{"formula": "Ru(0001) with adsorbed CCHCHCC", "xc": "rev-vdW-DF2", "d(C_ads–Ru_surf), shortest [Å]": 1.97, "longest intra-adsorbate C-C bond length [Å]": 1.43, "longest intra-adsorbate C-H bond length [Å]": 1.10}